{"formula": "Pt2NiCu5 intermetallic", "sg": "Pbam", "case": "Ni_Cu⁰ (site 3 of 3), 32-atom supercell, elemental reference states", "xc": "PBEsol", "formation energy E_f [eV]": 0.19}
{"formula": "zirconium platinum silicide (Zr3Pt4Si4)", "sg": "Immm", "case": "Pt_i⁰, 33-atom supercell, elemental reference states", "xc": "HSE06", "remark": "doubtful: it includes the strain energy of another functional's geometry", "formation energy E_f [eV]": 2.23}
{"formula": "vanadium selenide (V2Se3)", "sg": "C2/m", "case": "Vac_V⁰ (7-fold site), 30-atom simulation cell, V-rich chemical potentials", "xc": "r2SCAN+D3(BJ)", "remark": "doubtful", "formation energy E_f [eV]": 2.39}
{"formula": "strontium ruthenium rhodium silicide (Sr2RuRhSi2)", "sg": "P-4m2", "case": "V_Si⁰, 24-atom supercell, elemental reference states", "xc": "HSE06", "remark": "doubtful: it includes the strain energy of another functional's geometry", "formation energy E_f [eV]": 3.43}
{"formula": "Ta3W4Mo2 intermetallic", "sg": "P-3m1", "case": "Mo_Ta⁰ (next to 1 Mo, 3 Ta and 4 W), 36-atom supercell, elemental reference states", "xc": "PBEsol", "formation energy E_f [eV]": -0.05}
{"formula": "Ba3Ti2PbO9", "sg": "Amm2", "case": "neutral Pb-on-Ba antisite (site 1 of 2), 30-atom cell, from the pure elements", "xc": "MACE-MPA-0 (machine-learned potential)", "formation energy E_f [eV]": 3.81}
{"formula": "Ti2TaMo6 intermetallic", "sg": "C2/m", "case": "V_Ti⁰, 27-atom supercell, elemental reference states", "xc": "SG4", "remark": "doubtful: it includes the strain energy of another functional's geometry", "formation energy E_f [eV]": 3.49}
{"formula": "tin zinc oxide (SnZnO2)", "sg": "P-1", "case": "V_Sn⁰ (4-fold site), 32-atom supercell, elemental reference states", "xc": "PET-OMAD-S (machine-learned potential)", "formation energy E_f [eV]": 2.12}
{"formula": "Mg2ZnGa9", "sg": "P4/mmm", "case": "neutral Mg vacancy, 24-atom cell, from the pure elements", "xc": "r2SCAN", "formation energy E_f [eV]": 0.49}
{"formula": "P3 S1 Sc8 Te3", "sg": "R-3m", "case": "S_i⁰, 30-atom supercell, elemental reference states", "xc": "SCAN+rVV10", "remark": "doubtful: it includes the strain energy of another functional's geometry", "formation energy E_f [eV]": -4.84}
{"formula": "Sr3Pd7Si2", "sg": "C2/m", "case": "neutral Sr interstitial, 36-atom cell, from the pure elements", "xc": "vdW-DF3-opt2", "remark": "doubtful: it includes the strain energy of another functional's geometry", "formation energy E_f [eV]": 4.49}
{"formula": "lanthanum aluminum oxide (La6Al2O)", "sg": "Fm-3m", "case": "Al_La⁰, 36-atom supercell, elemental reference states", "xc": "r2SCAN+SOC", "remark": "doubtful: it includes the strain energy of another functional's geometry", "formation energy E_f [eV]": 0.50}
{"formula": "Cl1 Fr2 H1", "sg": "R-3m", "case": "V_Cl⁰, 28-atom supercell, elemental reference states", "xc": "SOGGA", "remark": "doubtful: it includes the strain energy of another functional's geometry", "formation energy E_f [eV]": 4.10}
{"formula": "Mo1 S2 Te2 W1", "sg": "P-3m1", "case": "S_W⁰, 48-atom supercell, elemental reference states", "xc": "r2SCAN+rVV10", "formation energy E_f [eV]": 5.79}
{"formula": "Sc6Ge2PS3", "sg": "C2/m", "case": "neutral S-on-Ge antisite, 36-atom cell, from the pure elements", "xc": "PET-OMAD-S (machine-learned potential)", "formation energy E_f [eV]": -2.70}
{"formula": "TaNb7As3P5", "sg": "C2", "case": "neutral P vacancy (site 3 of 3), 32-atom cell, from the pure elements", "xc": "HSE06", "remark": "doubtful: it includes the strain energy of another functional's geometry", "formation energy E_f [eV]": 4.99}